Compound & Symmetry & Case & Functional & Result & expt. \\
\hline
ordered Sc0.5Al0.5N & R3m & - & HSE06 & calculated E_gap 4.18 eV & - \\
InMg2NaSe4 & I-42m & - & vdW-DF3-opt2 & VRH shear modulus G 10.96 GPa; Young's modulus (Voigt–Reuss–Hill average) 30.04 GPa; elastic constant C11 51.23 GPa; elastic constant C12 33.49 GPa; elastic constant C13 35.22 GPa; elastic constant C33 41.24 GPa & - \\
Ba2Cd2Au4ZnAg & C222 & - & MACE-MPA-0 (machine-learned potential) & formation energy from the elements -0.47 eV/atom & - \\
MgCd2STe2 & Cm & - & LDA & electron effective mass m* 0.11 m0 & - \\
InNi3 & P63/mmc & (11-20)-plane biaxial strain: +4.5%, cell clamped out of plane & r2SCAN & electronic density of states near the Fermi level (within about 0.2 eV) 0.924 states/eV per atom; spin polarization near the Fermi level -52.84 %; maximum atom-resolved spin moment 0.454 Bohr magnetons; elastic strain energy 54.17 meV/atom; avg. in-plane stress (+ = tension) 13.10 GPa & - \\
LaSr2NaSe4 & P2/m & -1% equibiaxial strain in (001) & r2SCAN & wavenumber of the lowest-lying optical phonon at the Brillouin zone centre (negative if imaginary) 64.86 cm^-1; ε_∞ (isotropic average) 5.136; long-wavelength refractive index n_∞ averaged over polarisation directions 2.266 & - \\
Ga3BP4 & P-4m2 & +1.5% biaxial strain in the (001) plane & GW (G0W0@HSE06) & calculated E_gap 1.64 eV & - \\
ditantalum pentoxide (Ta2O5) & Cmmm & - & HSE06 & calculated E_gap 3.68 eV & Ta2O5 (phase not stated): band gap = 3.9 eV \\